First-principles data

When CsCdF2I in Pmmm, no. 47 (on the lattice of CsPbF2I) is calculated with PBE+D3(BJ), the electron band mass is 0.38 m0. When rutile (TiO2) (-2.4% uniaxial strain along [001], other dimensions held) is calculated with PBE+U (remark: doubtful), the electron band mass is 0.86 m0. In the lab, unstrained TiO2 (anatase, I41/amd) shows an electron mass of 1 m_e (smallest effective mass, slightly oxygen-deficient). When ordered Mg0.125Cd0.875S0.75Se0.25 in P3m1, no. 156 is calculated with PBEsol, the electron band mass is 0.11 m0. We ran r2SCAN+D3(BJ) on Ga4Al2P3As3 in P3m1 (-0.5% uniaxial strain along [11-20]) (remark: doubtful) and found that its electron band mass is 0.15 m0.